{"compound": "tetragonal BaMn2OSb2", "space_group": "P4/mmm", "method": "AM05+U+SOC", "D(E) averaged from about 0.4 eV below to about 0.4 eV above E_F [states/eV per atom]": 0.473, "maximum spin magnetic moment on a single atom [μ_B]": 4.033, "largest orbital moment magnitude on any atom [μ_B]": 0.008}
{"compound": "monoclinic Pb2Y", "space_group": "P2_1/m", "method": "DFT (PBEsol)", "remark": "doubtful", "D(E) averaged from about 0.4 eV below to about 0.4 eV above E_F [states/eV per atom]": 0.562}
{"compound": "LaW2Si2C", "space_group": "P4/mmm", "method": "r2SCAN+SOC", "D(E) averaged from about 0.4 eV below to about 0.4 eV above E_F [states/eV per atom]": 0.388}
{"compound": "BaLa2Ca3", "space_group": "P4/mmm", "method": "r2SCAN meta-GGA", "D(E) averaged from about 0.4 eV below to about 0.4 eV above E_F [states/eV per atom]": 1.374, "maximum zone-centre vibrational frequency of the computational cell [1/cm]": 152.6}
{"compound": "tetragonal Al2Ir3Ta", "space_group": "P4/mmm", "method": "r2SCAN+D3(BJ)-ATM", "D(E) averaged from about 0.4 eV below to about 0.4 eV above E_F [states/eV per atom]": 0.277}
{"compound": "tetragonal CuLa5", "space_group": "P4/mmm", "method": "AM05", "D(E) averaged from about 0.4 eV below to about 0.4 eV above E_F [states/eV per atom]": 1.343}
{"compound": "orthorhombic Ag5CuLa4Pt2", "space_group": "Fmm2", "method": "rev-vdW-DF2", "D(E) averaged from about 0.4 eV below to about 0.4 eV above E_F [states/eV per atom]": 0.683}
{"compound": "hexagonal AlB2 (aluminium diboride)", "space_group": "P6/mmm", "method": "DFT (PBEsol)", "D(E) averaged from about 0.4 eV below to about 0.4 eV above E_F [states/eV per atom]": 0.125, "direction-averaged Drude plasma frequency [eV]": 9.053, "Drude plasma frequency for light polarized in the basal plane [eV]": 8.380, "Drude ħω_p (c-axis component) [eV]": 10.27, "direction-averaged ρλ [10⁻¹⁶ Ω m²]": 8.990, "bulk resistivity × MFP, basal plane [10⁻¹⁶ Ω m²]": 10.78}
{"compound": "orthorhombic Nb6Ti2Zr", "space_group": "Fmmm", "method": "r2SCAN meta-GGA", "D(E) averaged from about 0.4 eV below to about 0.4 eV above E_F [states/eV per atom]": 1.465, "maximum zone-centre vibrational frequency of the computational cell [1/cm]": 189.2, "mixing energy relative to TiNb2 and ZrNb2 in the I4/mmm structure [meV/atom]": 14.38}
{"compound": "rhombohedral Au3Ti", "space_group": "R-3m", "method": "optB88-vdW", "D(E) averaged from about 0.4 eV below to about 0.4 eV above E_F [states/eV per atom]": 1.191, "DOS spin polarization near E_F [%]": 47.85, "maximum spin magnetic moment on a single atom [μ_B]": 1.328}
{"compound": "tetragonal LaNbRu3Ta", "space_group": "I4/mmm", "method": "r2SCAN meta-GGA", "D(E) averaged from about 0.4 eV below to about 0.4 eV above E_F [states/eV per atom]": 0.576, "maximum zone-centre vibrational frequency of the computational cell [1/cm]": 253.4}
{"compound": "monoclinic CoCu5", "space_group": "C2/m", "method": "r2SCAN meta-GGA", "D(E) averaged from about 0.4 eV below to about 0.4 eV above E_F [states/eV per atom]": 0.384, "DOS spin polarization near E_F [%]": -27.23, "maximum zone-centre vibrational frequency of the computational cell [1/cm]": 265.6, "maximum spin magnetic moment on a single atom [μ_B]": 1.893}
{"compound": "orthorhombic CdCu4O6Sr", "space_group": "Pmm2", "system": "+3.6% biaxial strain in the (001) plane", "method": "AM05+U", "D(E) averaged from about 0.4 eV below to about 0.4 eV above E_F [states/eV per atom]": 0.309}
{"compound": "orthorhombic Al9HfNbTa", "space_group": "Fmm2", "method": "r2SCAN meta-GGA", "D(E) averaged from about 0.4 eV below to about 0.4 eV above E_F [states/eV per atom]": 0.230}
{"compound": "orthorhombic Al4As3Ga2N3", "space_group": "Pmm2", "method": "revTPSS", "D(E) averaged from about 0.4 eV below to about 0.4 eV above E_F [states/eV per atom]": 0.072}
{"compound": "trigonal NbS2Ta", "space_group": "P-31m", "method": "HSE06 hybrid DFT", "D(E) averaged from about 0.4 eV below to about 0.4 eV above E_F [states/eV per atom]": 0.480, "maximum zone-centre vibrational frequency of the computational cell [1/cm]": 392.1, "mixing energy relative to NbS and TaS in the P63/mmc structure [meV/atom]": -4.232}
{"compound": "Ir4Cu", "space_group": "I4/m", "method": "LDA (VWN)", "D(E) averaged from about 0.4 eV below to about 0.4 eV above E_F [states/eV per atom]": 0.940}
{"compound": "paramontroseite VO2", "space_group": "Pnma", "system": "+2.4% biaxial strain in the (010) plane", "method": "PBEsol+U", "D(E) averaged from about 0.4 eV below to about 0.4 eV above E_F [states/eV per atom]": 0.113, "DOS spin polarization near E_F [%]": 99.97, "maximum spin magnetic moment on a single atom [μ_B]": 1.089}
{"compound": "CaNbO3", "space_group": "Imma", "method": "rSCAN", "D(E) averaged from about 0.4 eV below to about 0.4 eV above E_F [states/eV per atom]": 0.334}
{"compound": "HfTiSn2S4Se4", "space_group": "P1", "method": "vdW-DF-cx", "D(E) averaged from about 0.4 eV below to about 0.4 eV above E_F [states/eV per atom]": 0.260}
{"compound": "trigonal MoS5Se3V3", "space_group": "P3m1", "method": "r2SCAN meta-GGA", "D(E) averaged from about 0.4 eV below to about 0.4 eV above E_F [states/eV per atom]": 0.199, "DOS spin polarization near E_F [%]": -47.38, "maximum spin magnetic moment on a single atom [μ_B]": 1.033}
{"compound": "GeSb3", "space_group": "R-3m", "method": "MS0", "remark": "doubtful: it relaxed to a cell whose proportions differ from the given one's by over 8%", "D(E) averaged from about 0.4 eV below to about 0.4 eV above E_F [states/eV per atom]": 0.420, "mixing enthalpy (reference states: Sb and Ge, both in space group R-3m) [meV/atom]": 19.81}
{"compound": "Hf2Te3Se", "space_group": "Cm", "method": "MS2", "D(E) averaged from about 0.4 eV below to about 0.4 eV above E_F [states/eV per atom]": 0.214}
{"compound": "trigonal AlAs3Ga7N5", "space_group": "P3m1", "system": "-4.5% biaxial strain in the (0001) plane, other dimensions held", "method": "HSEsol", "D(E) averaged from about 0.4 eV below to about 0.4 eV above E_F [states/eV per atom]": 0.052, "strain-induced change in total energy [meV/atom]": 64.22, "mean in-plane stress (negative in compression) [GPa]": -17.23}
{"compound": "monoclinic Co2NiP6Si3", "space_group": "C2", "system": "-2.4% biaxial strain in the (010) plane", "method": "DFT (PBEsol)", "D(E) averaged from about 0.4 eV below to about 0.4 eV above E_F [states/eV per atom]": 0.466, "strain-induced change in total energy [meV/atom]": 7.655, "mean in-plane stress (negative in compression) [GPa]": -3.096}
{"compound": "tetragonal FeMnRu4Ta2", "space_group": "I4/mmm", "method": "r2SCAN meta-GGA", "D(E) averaged from about 0.4 eV below to about 0.4 eV above E_F [states/eV per atom]": 0.505, "DOS spin polarization near E_F [%]": 32.63, "Voigt–Reuss–Hill shear modulus [GPa]": 115.5, "E_Hill [GPa]": 299.0, "maximum zone-centre vibrational frequency of the computational cell [1/cm]": 269.4, "maximum spin magnetic moment on a single atom [μ_B]": 3.795}
{"compound": "hexagonal C2TaZr", "space_group": "P-6", "method": "r2SCAN meta-GGA", "D(E) averaged from about 0.4 eV below to about 0.4 eV above E_F [states/eV per atom]": 0.471}
{"compound": "monoclinic Pt5Rh", "space_group": "P2/m", "method": "DFT (PBEsol)", "D(E) averaged from about 0.4 eV below to about 0.4 eV above E_F [states/eV per atom]": 1.547}
{"compound": "monoclinic AlCdTi6Zn4", "space_group": "C2/m", "method": "DFT-LDA", "D(E) averaged from about 0.4 eV below to about 0.4 eV above E_F [states/eV per atom]": 1.015, "maximum spin magnetic moment on a single atom [μ_B]": 0.000}
{"compound": "orthorhombic B4Fe2Ni4PdPt", "space_group": "Amm2", "method": "WC", "D(E) averaged from about 0.4 eV below to about 0.4 eV above E_F [states/eV per atom]": 0.774, "DOS spin polarization near E_F [%]": -28.94, "maximum spin magnetic moment on a single atom [μ_B]": 2.086}
{"compound": "rhombohedral CoCu3Mg2", "space_group": "R-3m", "method": "r2SCAN+rVV10", "D(E) averaged from about 0.4 eV below to about 0.4 eV above E_F [states/eV per atom]": 0.842}
{"compound": "Th2SiGeSe2", "space_group": "Immm", "method": "DFT (PBEsol)", "D(E) averaged from about 0.4 eV below to about 0.4 eV above E_F [states/eV per atom]": 0.236, "maximum zone-centre vibrational frequency of the computational cell [1/cm]": 292.2}